Sr2NiRuO6 [Fm-3m] was studied in r²SCAN+U, where its reflectance (450 nm) equals 41 %, its reflectance (550 nm) equals 37 %, its reflectance (633 nm) equals 30 % and its reflectance (650 nm) equals 29 %.
Within DFT-r2SCAN, GaRh5S8 [F-43m] is found to have a reflectance (450 nm) of 41 %, a reflectance (550 nm) of 41 %, a reflectance (633 nm) of 46 % and a reflectance (650 nm) of 46 %.
MgPd2Bi [Fm-3m, cubic] was studied in DFT-r2SCAN, where its reflectance (450 nm) equals 55 %, its reflectance (550 nm) equals 54 %, its reflectance (633 nm) equals 54 % and its reflectance (650 nm) equals 54 %.
Within DFT-r2SCAN, Sc4Ni2AlGe4 [C2/m] is found to have a reflectance (450 nm) of 48 %, a reflectance (550 nm) of 51 %, a reflectance (633 nm) of 49 % and a reflectance (650 nm) of 49 %.
TaNiIrAl [F-43m] was studied in DFT-r2SCAN, where its reflectance (450 nm) equals 39 %, its reflectance (550 nm) equals 49 %, its reflectance (633 nm) equals 53 % and its reflectance (650 nm) equals 52 %.
Within DFT-r2SCAN, Co2PdGe2 [P4/mbm, tetragonal] is found to have a reflectance (450 nm) of 40 %, a reflectance (550 nm) of 42 %, a reflectance (633 nm) of 49 % and a reflectance (650 nm) of 50 %.
Zr2PdSb [P2_1/m, monoclinic] was studied in DFT-r2SCAN, where its reflectance (450 nm) equals 46 %, its reflectance (550 nm) equals 43 %, its reflectance (633 nm) equals 45 % and its reflectance (650 nm) equals 45 %.
Y3Pt3Al8 [C2/m, monoclinic] was studied in DFT-r2SCAN, where its reflectance (450 nm) equals 52 %, its reflectance (550 nm) equals 52 %, its reflectance (633 nm) equals 57 % and its reflectance (650 nm) equals 58 %.
Within DFT-r2SCAN, HfIrPd2 [P4/mmm, tetragonal] is found to have a reflectance (450 nm) of 61 %, a reflectance (550 nm) of 54 %, a reflectance (633 nm) of 51 % and a reflectance (650 nm) of 50 %.
Within DFT-r2SCAN, VMnRuRh [F-43m] is found to have a reflectance (450 nm) of 64 %, a reflectance (550 nm) of 65 %, a reflectance (633 nm) of 66 % and a reflectance (650 nm) of 66 %.
TbCuSb2 [P4/nmm, tetragonal] was studied in DFT-r2SCAN, where its reflectance (450 nm) equals 47 %, its reflectance (550 nm) equals 49 %, its reflectance (633 nm) equals 49 % and its reflectance (650 nm) equals 49 %.
Ti10GeSb6 [P-31m] was studied in DFT-r2SCAN, where its reflectance (450 nm) equals 41 %, its reflectance (550 nm) equals 48 %, its reflectance (633 nm) equals 51 % and its reflectance (650 nm) equals 52 %.
USbS [P4/nmm, tetragonal] was studied in DFT-r2SCAN, where its reflectance (450 nm) equals 34 %, its reflectance (550 nm) equals 36 %, its reflectance (633 nm) equals 43 % and its reflectance (650 nm) equals 45 %.
Within DFT-r2SCAN, NdNiIn [P-62m, hexagonal] is found to have a reflectance (450 nm) of 53 %, a reflectance (550 nm) of 57 %, a reflectance (633 nm) of 56 % and a reflectance (650 nm) of 55 %.
Within DFT-r2SCAN, Y2RhCu [Amm2, orthorhombic] is found to have a reflectance (450 nm) of 51 %, a reflectance (550 nm) of 52 %, a reflectance (633 nm) of 54 % and a reflectance (650 nm) of 54 %.
CaLaRh [P3m1, trigonal] was studied in r²SCAN+rVV10, where its reflectance (450 nm) equals 51 %, its reflectance (550 nm) equals 49 %, its reflectance (633 nm) equals 51 % and its reflectance (650 nm) equals 52 %.
CdBiSb [P3m1, trigonal] was studied in r²SCAN+rVV10, where its reflectance (450 nm) equals 80 %, its reflectance (550 nm) equals 78 %, its reflectance (633 nm) equals 75 % and its reflectance (650 nm) equals 76 %.
Ni3Co3Te8 [R-3m, rhombohedral] was studied in DFT-r2SCAN, where its reflectance (450 nm) equals 51 %, its reflectance (550 nm) equals 51 %, its reflectance (633 nm) equals 53 % and its reflectance (650 nm) equals 53 %.
SrCa3Zn4 [P4/mmm] was studied in DFT-r2SCAN, where its reflectance (450 nm) equals 59 %, its reflectance (550 nm) equals 59 %, its reflectance (633 nm) equals 49 % and its reflectance (650 nm) equals 48 %.
Within DFT-r2SCAN, MgRuCuGa [F-43m, cubic] is found to have a reflectance (450 nm) of 42 %, a reflectance (550 nm) of 49 %, a reflectance (633 nm) of 55 % and a reflectance (650 nm) of 57 %.
WCrFeAl [F-43m] was studied in DFT-r2SCAN, where its reflectance (450 nm) equals 57 %, its reflectance (550 nm) equals 56 %, its reflectance (633 nm) equals 56 % and its reflectance (650 nm) equals 56 %.
CaScAuZn [P4mm, tetragonal] was studied in DFT-r2SCAN, where its reflectance (450 nm) equals 42 %, its reflectance (550 nm) equals 47 %, its reflectance (633 nm) equals 56 % and its reflectance (650 nm) equals 58 %.
Within DFT-r2SCAN, CaAg2Ge [Cm] is found to have a reflectance (450 nm) of 52 %, a reflectance (550 nm) of 54 %, a reflectance (633 nm) of 52 % and a reflectance (650 nm) of 51 %.
Hf6Os7Al16 [Fm-3m, cubic] was studied in DFT-r2SCAN, where its reflectance (450 nm) equals 52 %, its reflectance (550 nm) equals 48 %, its reflectance (633 nm) equals 50 % and its reflectance (650 nm) equals 50 %.
Within DFT-r2SCAN, Nb8RhSi2Sb4 [I-42m, tetragonal] is found to have a reflectance (450 nm) of 49 %, a reflectance (550 nm) of 52 %, a reflectance (633 nm) of 57 % and a reflectance (650 nm) of 58 %.
Within r²SCAN+rVV10, Y4ZrSb5 [I4/mmm] is found to have a reflectance (450 nm) of 41 %, a reflectance (550 nm) of 39 %, a reflectance (633 nm) of 38 % and a reflectance (650 nm) of 38 %.
Within DFT-r2SCAN, Hf3PdN [Cmcm, orthorhombic] is found to have a reflectance (450 nm) of 47 %, a reflectance (550 nm) of 52 %, a reflectance (633 nm) of 54 % and a reflectance (650 nm) of 54 %.
Mg3Pd2In9 [Immm] was studied in DFT-r2SCAN, where its reflectance (450 nm) equals 74 %, its reflectance (550 nm) equals 73 %, its reflectance (633 nm) equals 72 % and its reflectance (650 nm) equals 73 %.
BaCaAu2Zn2 [P-3m1] was studied in DFT-r2SCAN, where its reflectance (450 nm) equals 62 %, its reflectance (550 nm) equals 57 %, its reflectance (633 nm) equals 58 % and its reflectance (650 nm) equals 57 %.
Ti2PdC [P63/mmc] was studied in DFT-r2SCAN, where its reflectance (450 nm) equals 44 %, its reflectance (550 nm) equals 45 %, its reflectance (633 nm) equals 42 % and its reflectance (650 nm) equals 42 %.
Within DFT-r2SCAN, Zr5GeSb3 [P63/mcm] is found to have a reflectance (450 nm) of 42 %, a reflectance (550 nm) of 48 %, a reflectance (633 nm) of 55 % and a reflectance (650 nm) of 55 %.
Within DFT-r2SCAN, Hf2ZnSb3 [P-4m2, tetragonal] is found to have a reflectance (450 nm) of 44 %, a reflectance (550 nm) of 40 %, a reflectance (633 nm) of 48 % and a reflectance (650 nm) of 48 %.